Calculated properties

Task: estimate the r2SCAN+SOC result for a neutral Hf interstitial in HfNb5C4 in P-1 (30-atom cell, from the pure elements) (remark: doubtful: it includes the strain energy of another functional's geometry).
Answer: defect formation energy 4.9 eV

Q: What does r2SCAN+D3(BJ)-ATM give for neutral copper in an interstitial position in ZrTa2Pt2Se10 in P3m1, no. 156 (45-atom supercell, referenced to the pure elements) (remark: doubtful: it includes the strain energy of another functional's geometry)?
A: The defect formation energy is 0.3 eV.

Q: What does r2SCAN give for a neutral Zn-on-Cd antisite (next to 3 S and 1 Te) in Cd2Zn2S3Te in Pm (32-atom cell, from the pure elements)?
A: The defect formation energy is -0.3 eV.

Task: estimate the PET-OMat-S+D3(BJ) (machine-learned potential) result for a neutral indium-site vacancy (site 3 of 6) in In6P2As3Sb in P1, no. 1 (24-atom supercell, referenced to the pure elements).
Answer: defect formation energy 1.8 eV